Calculated properties

Formula & Symmetry & Theory & Remark & Result \\
\hline
Y2CuPt & Fm-3m, no. 225 & r2SCAN & - & ρ 8.665 g cm⁻³; mean nearest-neighbor separation 3.006 angstrom; cell parameter a 6.942 angstrom; ⟨d⟩ from the Pt site to its 8 NNs 3.006 angstrom \\
ZrNi5 & Cmmm, no. 65 & HSE06 & without LO-TO splitting & highest-frequency Γ mode without LO–TO splitting 256 cm⁻¹ \\